| formula | space group | system | theory | a-axis lattice constant [angstrom] | unit-cell edge length b [angstrom] | lattice constant c [angstrom] | mass density [g/cm3] | mean distance to the closest neighbouring atom [angstrom] | min. As–1NN distance [angstrom] |
|---|---|---|---|---|---|---|---|---|---|
| Cu₃AsP₂Cl₂ | Fmm2, orthorhombic | pressure: 6 GPa | PBE | 6.225 | 8.062 | 11.90 | 4.431 | 2.251 | 2.295 |